SrBiSb (space group P21/m) was studied in DFT-r2SCAN, where its density equals 6.91 g/cm³, its energy above competing phases equals 16 meV/atom, its cohesive energy equals 2.96 eV/atom and its states at Fermi level equals 0.144 per eV per atom.
Within r²SCAN+rVV10, Mn₂SnO₆ (space group P4₂/mnm) is found to have an energy of formation of -1.98 eV per atom.
TlAgF₃ (space group I4/mcm) was studied in DFT-r2SCAN, where its density equals 7.44 g/cm³, its cohesive energy equals 3.12 eV/atom and its states at Fermi level equals 0.23 per eV per atom.
Within an independent-particle absorption spectrum (r²SCAN+rVV10, shifted to HSE06's gap), rubidium selenide (space group P6̄2m) (gap: HSE06, wavelength: 589, thickness: 500) is found to have a calculated height of the onset of absorption above the band gap of 0.22 eV, a spread of the onset of absorption between polarisations of 0.23 eV, an absorption coefficient at 589 nm of 0.00 per μm, a limiting solar efficiency of a film 500 nm thick of 9.7 %, a refractive index at 589 nm of 2.02 and a birefringence at 589 nm of 0.015.
beryllium fluoride (space group I4̄3m) was studied in DFT-PBE, where its energy of formation equals -3.25 eV per atom. When BeF2 (phase not stated) is measured, the formation enthalpy is -1026.8 kJ/mol, or -3.5474 eV/atom (298 K).
Within DFT-r2SCAN, MgScSe₂ (space group P3̄m1) is found to have an energy of formation of -1.58 eV per atom.
RbBiHf₂O₆ (space group R3) was studied in HSEsol, where its volume equals 14.1 Å³ per atom.
ordered UAs₀.₅P₀.₅ (space group P6₃/mmc) was studied in DFT-r2SCAN, where its largest atomic moment equals 2.38 μB, its magnetisation equals 0.00 T, its size of the spin polarisation at Fermi level equals 0.0 % and its lead of parallel spins over the best other order equals -5.3 meV per magnetic atom.
Bi₂Sn₂Te₅ (space group P3̄m1) was studied in DFT-HSE06, where its calculated least direct gap equals 0.86 eV, its density equals 6.83 g/cm³ and its energy above competing phases equals 3 meV/atom.
LaEuO₂Se (space group Cmcm) was studied in DFT-PBEsol, where its calculated gap of the bands other than 4f, in the Hubbard-I limit equals 2.2 eV.
Within DFT-r2SCAN, ZnGa₂GeAs₄ (space group I4̄) is found to have an energy of formation of -0.33 eV per atom.
Within DFT-r2SCAN, CsCuF₅ (space group Immm) is found to have a density of 4.27 g/cm³ and a cohesive energy of 3.18 eV/atom.